{"formula": "hydrogen interstitial defect in a-In-Ga-O, In/Ga = 2/1", "case": "charge -1, with H bonded to Ga at 1.57 Å, In at 2.07 Å, and 2.52 Å from the nearest O", "xc": "r2SCAN meta-GGA", "remark": "a learned potential made the glass; this method's wavenumbers just missed their lab check", "top harmonic frequency among the H vibrations [cm^-1]": 1956, "Bader charge of H [e]": -0.48}
{"formula": "V_OH defect (one H inside an O vacancy) in a-In-Ga-Zn-O with In:Ga:Zn = 1:3:2", "case": "charge +1, with H bonded to Ga at 1.67 Å, Ga at 1.74 Å, and 2.77 Å from the nearest O", "xc": "r2SCAN meta-GGA", "remark": "a learned potential made the glass; this method's wavenumbers just missed their lab check", "top harmonic frequency among the H vibrations [cm^-1]": 1688, "Bader charge of H [e]": -0.45}
{"formula": "H interstitial in amorphous In2O3", "case": "charge -1, with H bonded to In at 1.90 Å, In at 2.04 Å, and 2.57 Å from the nearest O", "xc": "r2SCAN meta-GGA", "remark": "a learned potential made the glass; this method's wavenumbers just missed their lab check", "top harmonic frequency among the H vibrations [cm^-1]": 1387, "Bader charge of H [e]": -0.47}
{"formula": "O vacancy holding one H in amorphous In-Ga oxide (In:Ga = 1:2)", "case": "charge -1, with H bonded to Ga at 1.61 Å, and 2.71 Å from the nearest O", "xc": "r2SCAN meta-GGA", "remark": "a learned potential made the glass; this method's wavenumbers just missed their lab check", "top harmonic frequency among the H vibrations [cm^-1]": 1680, "Bader charge of H [e]": -0.47}